Calculated properties

We ran MS-PBEl on a neutral Mg vacancy (V_Mg) (13-fold site) in Mg-Ga compound Mg₂Ga [P31m] (Ga-rich limit, 54-atom supercell) (remark: doubtful: it includes the strain energy of another functional's geometry) and found that its E_form is 0.79 eV. When the (11-20) face of Mo₂C (molybdenum carbide) [R-3m] (7.4-Å-thick slab) is calculated with HSE06 (remark: doubtful: it includes the strain energy of another functional's geometry), the surface energy γ is 3.47 J/m².